Computed values

Hf4Ta5W10 [R3m] | r²SCAN | formation energy -0.09 eV/atom
LaCu2MnFeTc3O12 [No. 1] | r2SCAN+U+rVV10 | formation energy -1.88 eV/atom
Ca3Co2O5 [R-3m] | r2SCAN+U | formation energy -2.42 eV/atom
Fe4Pt3Ga [No. 139] | r²SCAN | formation energy -0.33 eV/atom
BaSr2MoSe6 [No. 3] | r²SCAN | formation energy -1.56 eV/atom
Ti7Si3 [No. 79] | r²SCAN | formation energy -0.60 eV/atom
Li3CrTi4N8 [No. 12] | PBEsol | formation energy -1.18 eV/atom
InGe3N3 [P21/c] | r²SCAN | formation energy -0.03 eV/atom
Y4ZrSi [No. 12] | r²SCAN | formation energy -0.26 eV/atom
Li7Mn20O40 [No. 8] | r2SCANh | formation energy -2.04 eV/atom
Sc3Si [No. 62] | r²SCAN | formation energy -0.49 eV/atom
In2GeSe5 [No. 166] | r2SCAN+rVV10 | formation energy -0.31 eV/atom